r²SCAN+rVV10 run on lanthanum telluride La3Te4 in I-43d finished: vibrational free energy F_vib at T = 50 K = 16 meV/atom, vibrational free energy F_vib at T = 100 K = 8 meV/atom, vibrational free energy F_vib at T = 200 K = -23 meV/atom, vibrational free energy F_vib at T = 298 K = -66 meV/atom, vibrational free energy F_vib at T = 600 K = -242 meV/atom, vibrational free energy F_vib at T = 1000 K = -536 meV/atom
r²SCAN run on Cu7Si in Fm-3m finished: vibrational free energy F_vib at T = 50 K = 33 meV/atom, vibrational free energy F_vib at T = 100 K = 30 meV/atom, vibrational free energy F_vib at T = 200 K = 13 meV/atom, vibrational free energy F_vib at T = 298 K = -14 meV/atom, vibrational free energy F_vib at T = 600 K = -142 meV/atom, vibrational free energy F_vib at T = 1000 K = -369 meV/atom
r²SCAN+U run on CoNi2O6Te in R3 finished: vibrational free energy F_vib at T = 50 K = 69 meV/atom, vibrational free energy F_vib at T = 100 K = 68 meV/atom, vibrational free energy F_vib at T = 200 K = 60 meV/atom, vibrational free energy F_vib at T = 298 K = 46 meV/atom, vibrational free energy F_vib at T = 600 K = -34 meV/atom, vibrational free energy F_vib at T = 1000 K = -195 meV/atom
r²SCAN+U run on lead manganese tin oxide PbMn2SnO8 in Cmmm finished: vibrational free energy F_vib at T = 50 K = 71 meV/atom, vibrational free energy F_vib at T = 100 K = 70 meV/atom, vibrational free energy F_vib at T = 200 K = 62 meV/atom, vibrational free energy F_vib at T = 298 K = 47 meV/atom, vibrational free energy F_vib at T = 600 K = -33 meV/atom, vibrational free energy F_vib at T = 1000 K = -194 meV/atom